Compound & Symmetry & Method & Calculated excess of the least direct gap over the band gap by G0W0, before the exciton [eV] \\
\hline
RbGeCl3 & P21/m & G0W0@r²SCAN & 0.01 \\
ZnIBr$_{3}$ & Fddd & G0W0@r²SCAN & 0.00 \\
AgC$_{4}$N$_{3}$ & R$\bar{3}$c & G0W0@r²SCAN & 0.00 \\
KBa$_{2}$AgO$_{4}$ & P4/mmm & G0W0@r²SCAN & 0.11 \\
α-SeO$_{2}$ & - & G0W0@r²SCAN & 0.38 \\
paratellurite (TeO$_{2}$) & - & G0W0@r²SCAN & 0.07 \\
Mg3Si2Te6 & P-31c & G0W0@r²SCAN & 0.04 \\
antifluorite K2O & Fm-3m & G0W0@r²SCAN & 0.46 \\
Mg$_{2}$Ga$_{2}$O$_{5}$ & P2$_{1}$ & G0W0@r²SCAN & 0.13 \\
Na6HSe2F & Fm-3m & G0W0@r²SCAN & 0.23 \\
Na$_{4}$ZnPCl$_{3}$ & P6$_{3}$/mmc & G0W0@r²SCAN & 0.00 \\
RbKI₂O₆ & R3 & G0W0@r²SCAN & 0.03 \\